Simulation summary

harmonic transition-state theory on RPBE//rev-vdW-DF2 predicts that the surface reaction SiI2N(CH3)2_ads → SiIN(CH3)2_ads + I_ads on C54-type TiSi2(131) terminated by both Si and Ti atoms (axis convention a < b < c) (remark: a bond is so stretched that an adsorbate may be little more than its pieces; no saddle was found on the path) has a log10(k_rev/s⁻¹) at 300 °C, per site at unit coverages of 0.9.
harmonic transition-state theory on rev-vdW-DF2 predicts that the surface step SiH3CH3(ads) → CH3(ads) + SiH3(ads) on Ni/Si-terminated NiSi(111) with a preadsorbed Cl coverage of 6.9 nm⁻² (1.16 nm² cell) (remark: this method missed its lab check on clean surfaces' barriers; the layer rearranges into a higher form than its reference, and a lower one may exist; the barrier may be too high, as the path starts above the reactants' lowest state; the saddle has no imaginary mode on a rigid slab) has a log10(k_rev/s⁻¹) at 300 °C, per site at unit coverages of -5.7.
harmonic transition-state theory on optB88-vdW//rev-vdW-DF2 predicts that the reaction Ru(Cp)* → Ru(cyclo[CCHCHCHCH])* + H* on Ru(0001) (remark: the same calculation in rev-vdW-DF2 missed its lab check on barriers; an adsorbate's ring lies on the surface, and has nearly left its metal) has a log10(k_rev/s⁻¹) at 300 °C, per site at unit coverages of 3.8.
harmonic transition-state theory on r2SCAN+rVV10//rev-vdW-DF2 predicts that the reaction SiH3CH3* → CH3* + SiH3* on Si-terminated IrSi(011) (axes b < a < c) precovered with 2.5 CH2CHCH2 per nm² (1.57 nm² cell) (remark: the same calculation in rev-vdW-DF2 missed its lab check on clean surfaces' barriers; the layer rearranges into a higher form than its reference, and a lower one may exist) has a log10(k_rev/s⁻¹) at 300 °C, per site at unit coverages of -17.6.
harmonic transition-state theory on r2SCAN+rVV10//rev-vdW-DF2 predicts that Al(CH3)3_ads → Al(CH3)2_ads + CH3_ads on the Al/Ni-terminated (110) face of NiAl (areal density of preadsorbed Ni = 22.4 nm⁻²) (0.94 nm² cell) (remark: the same calculation in rev-vdW-DF2 missed its lab check on clean surfaces' barriers; may include the slab's own magnetism; an adsorbed state may be short-lived; the surface itself rearranges; the program warned about an electronic state; the layer rearranges into a lower form than its reference) has a log10(k_rev/s⁻¹) at 300 °C, per site at unit coverages of 8.2.
harmonic transition-state theory on rev-vdW-DF2 predicts that the CH3CH(CH3)NC(CH3)N* → CH3CH(CH3)NCCH3* + N* step on the (101) face of Al/Cu-terminated θ-CuAl2 (remark: this method missed its lab check on barriers; the surface itself rearranges; a lower minimum than the products' lies just after the saddle) has a log10(k_rev/s⁻¹) at 300 °C, per site at unit coverages of 2.6.
harmonic transition-state theory on r2SCAN+rVV10//rev-vdW-DF2 predicts that the reaction Ir(cyclo[C(CH2CH2)CHCHCHCH])(chd)* → Ir(chd)* + cyclo[C(CH2CH2)CHCHCHCH]* on Ir(100) (chd: 1,3-cyclohexadiene) (remark: the same calculation in rev-vdW-DF2 missed its lab check on barriers) has a log10(k_rev/s⁻¹) at 300 °C, per site at unit coverages of 1.7.
harmonic transition-state theory on optB88-vdW//rev-vdW-DF2 gives the reaction Sc(cyclo[CCHCHCHCH])Cp2* → ScCp2* + cyclo[CCHCHCHCH]* on Sc/Si-terminated ScSi(010) (axes c < a < b) (remark: the same calculation in rev-vdW-DF2 missed its lab check on barriers; the saddle has no imaginary mode on a rigid slab; the barrier may be too low, as DFT didn't follow the whole path) a log10(k_rev/s⁻¹) at 300 °C, per site at unit coverages of 6.2.